Calculated properties

wet-etch step in which aqueous F⁻ breaks the Ge-O bond of the GeO$_{2}$ cluster model GeCl$_{3}$-OGeH$_{3}$, 3 added explicit waters, c(etchant) = 1 mol/L, along the associative path
functional: LC-ωPBE-D3(BJ)/SMD//B3LYP-D4
remark: this method missed its lab check; in ωB97M-V/SMD it lies below a neighboring minimum, so is no barrier from that side
free energy of the Ge–F bond-forming transition state TS1 relative to the isolated reactants at 25 °C: 44.2 kJ/mol

the aqueous cleavage of the Si-N bond of Si(OH)3-NHSiH3 (a cluster model of silicon nitride) by water (helped by H2SO4), 3 further explicit waters, etchant at 1 mol/L, its parts already together, associative path
functional: PBE0-D3(BJ)/SMD//B3LYP-D4
remark: this method missed its lab check; in ωB97M-V/SMD it lies below a neighboring minimum, so is no barrier from that side
free energy of the Si–O bond-forming transition state TS1 relative to the isolated reactants at 25 °C: 24.7 kJ/mol

the aqueous cleavage of the Si-O bond of Si(OSiH3)2F-OSiH3 (a cluster model of SiO2) by HCl, 3 further explicit waters, etchant at 1 mol/L, its parts already together, associative path
functional: ωB97M-V/C-PCM//B3LYP-D4
remark: this method missed its lab check; in ωB97M-V/SMD it lies below a neighboring minimum, so is no barrier from that side
free energy of the Si–Cl bond-forming transition state TS1 relative to the isolated reactants at 25 °C: 82.2 kJ/mol

Si-Si bond cleavage in SiH$_{2}$F-SiH$_{3}$ (a cluster model of silicon) by F⁻ in aqueous solution, 3 added explicit waters, c(etchant) = 1 mol/L, along the associative path
functional: PBE0-D3(BJ)/SMD//B3LYP-D4
remark: this method missed its lab check; no saddle was found, so a constrained structure stands in for it
free energy of the Si–F bond-forming transition state TS1 relative to the isolated reactants at 25 °C: 32.1 kJ/mol
ΔG(TS3, Si–O formation) vs. separated reactants at 25 °C: 75.4 kJ/mol

aqueous SiH$_{2}$(OH)-Ge(SiH$_{3}$)$_{3}$ + HF$_{2}$⁻ reaction (Si–Ge cleavage, SiGe cluster model), 3 added explicit waters, c(etchant) = 1 mol/L, along the associative path
functional: ωB97M-V/C-PCM//B3LYP-D4
remark: this method missed its lab check; no saddle was found, so a constrained structure stands in for it
free energy of the Si–F bond-forming transition state TS1 relative to the isolated reactants at 25 °C: 72.4 kJ/mol

Ge-Ge bond breaking by HF in aqueous germanium etching (cluster model GeH(OH)$_{2}$-GeH$_{3}$), 3 added explicit waters, c(etchant) = 1 mol/L, along the associative path
functional: LC-ωPBE-D3(BJ)/SMD//B3LYP-D4
remark: this method missed its lab check; in ωB97M-V/SMD it lies below a neighboring minimum, so is no barrier from that side
Gibbs activation energy ΔG‡ of TS1 measured from the separate reactants (2 H transfers with formation of the Ge-F bond, 25 °C): 54.2 kJ/mol
free energy of the H-transfer transition state TS3 relative to the isolated reactants at 25 °C: 138.6 kJ/mol

Ge-Ge bond breaking by HF in aqueous germanium etching (cluster model GeF$_{3}$-GeH$_{3}$), 3 added explicit waters, c(etchant) = 1 mol/L, along the associative path
functional: ωB97M-V/SMD//B3LYP-D4
remark: this method missed its lab check; in ωB97M-V/SMD it lies below a neighboring minimum, so is no barrier from that side
Gibbs free energy difference ΔG at 25 °C of transition state 1 (Ge-F formation accompanied by H transfer) with respect to the sum of the isolated reactants: 26.9 kJ/mol

combined attack of HF(aq) and H₃O⁺(aq) that cleaves the Si–N bond in silicon nitride modeled as the cluster Si(OH)₃-NHSi(OH)₃, associative reaction path, 1 M etchant as a preformed complex, 3 added explicit waters
functional: ωB97M-V/SMD//B3LYP-D4
remark: this method missed its lab check; in ωB97M-V/SMD it lies below a neighboring minimum, so is no barrier from that side
Gibbs activation energy ΔG‡ of TS1 measured from the separate reactants (2 H transfers with formation of the Si-F bond, 25 °C): 15.9 kJ/mol

Si-Si bond cleavage in Si(SiH$_{3}$)F$_{2}$-SiH$_{3}$ (a cluster model of silicon) by F⁻ in aqueous solution, 3 added explicit waters, c(etchant) = 1 mol/L, along the associative path
functional: DLPNO-CCSD(T)/CBS//B3LYP-D4 plus ωB97M-V/SMD solvation
remark: this method missed its lab check; no saddle was found, so a constrained structure stands in for it; in ωB97M-V/SMD it lies below a neighboring minimum, so is no barrier from that side
free energy of the Si–F bond-forming transition state TS1 relative to the isolated reactants at 25 °C: 30.8 kJ/mol

aqueous-phase reaction of HF with SiH(SiH$_{3}$)(OH)-SiH$_{3}$ (Si cluster model) that breaks the Si-Si bond, 3 added explicit waters, c(etchant) = 1 mol/L, along the associative path
functional: LC-ωPBE-D3(BJ)/SMD//B3LYP-D4
remark: this method missed its lab check; in ωB97M-V/SMD it lies below a neighboring minimum, so is no barrier from that side
Gibbs activation energy ΔG‡ of TS1 measured from the separate reactants (2 H transfers with formation of the Si-F bond, 25 °C): 57.0 kJ/mol

the aqueous oxidation of the Si-Si bond of Si(OH)-Si at a corner of a ten-atom cage cut from silicon and capped with H, as on a (111) face (a cluster model of silicon) by H2O2, 3 further explicit waters, etchant at 1 mol/L, multistep oxidation
functional: r2SCAN-D4/SMD//B3LYP-D4
remark: this method missed its lab check; in ωB97M-V/SMD it lies below a neighboring minimum, so is no barrier from that side
Gibbs free energy difference ΔG at 25 °C of transition state 1 (Si-O formation accompanied by H transfer) with respect to the sum of the isolated reactants: 66.3 kJ/mol

reaction of the silicon oxynitride model cluster Si(OSiH$_{3}$)$_{2}$(NH$_{2}$)-OSiH$_{3}$ with aqueous HF$_{2}$⁻ to break the Si–O bond, 3 added explicit waters, c(etchant) = 1 mol/L, along the associative path
functional: ωB97M-V/SMD//B3LYP-D4
remark: this method missed its lab check; in ωB97M-V/SMD it lies below a neighboring minimum, so is no barrier from that side
free energy of the Si–F bond-forming transition state TS1 relative to the isolated reactants at 25 °C: 38.0 kJ/mol

oxidation by aqueous H$_{2}$O$_{2}$ of the Si–H bond in SiGe modeled as a Si(GeH$_{3}$)$_{2}$(OH)–H cluster, multistep oxidation in 1 M etchant with 3 extra explicit solvent waters
functional: PBE0-D3(BJ)/SMD//B3LYP-D4
remark: this method missed its lab check; in ωB97M-V/SMD it lies below a neighboring minimum, so is no barrier from that side
Gibbs free energy difference ΔG at 25 °C of transition state 1 (Si-O formation accompanied by H transfer) with respect to the sum of the isolated reactants: 79.5 kJ/mol

wet-etch reaction in which aqueous HF$_{2}$⁻ breaks the Ge-Ge bond of germanium modeled as a GeF$_{3}$-GeH$_{3}$ cluster, 3 added explicit waters, c(etchant) = 1 mol/L, along the associative path
functional: ωB97M-V/SMD//B3LYP-D4
remark: this method missed its lab check; no saddle was found, so a constrained structure stands in for it
free energy of the Ge–F bond-forming transition state TS1 relative to the isolated reactants at 25 °C: 31.6 kJ/mol

HF$_{2}$⁻-induced rupture of the Ge–Ge bond in the model SiGe cluster Ge(GeH$_{3}$)(SiH$_{3}$)(OH)-GeH$_{3}$ in water, 1 M etchant, +3 explicit H2O, direct reaction, no adduct formed
functional: PBE0-D3(BJ)/SMD//B3LYP-D4
remark: this method missed its lab check; no saddle was found, so a constrained structure stands in for it
TS1 Gibbs energy minus the sum of the isolated reactant Gibbs energies (Ge-F formation, Ge-Ge scission, T = 25 °C): 128.5 kJ/mol

nucleophilic cleavage of the Ge–H bond in GeH(GeH$_{3}$)F–H (a cluster model for Ge) by the F⁻ anion in aqueous media, 3 added explicit waters, c(etchant) = 1 mol/L, along the associative path
functional: ωB97M-V/C-PCM//B3LYP-D4
remark: this method missed its lab check; no saddle was found, so a constrained structure stands in for it; in ωB97M-V/SMD it lies below a neighboring minimum, so is no barrier from that side
free energy of the Ge–F bond-forming transition state TS1 relative to the isolated reactants at 25 °C: 42.0 kJ/mol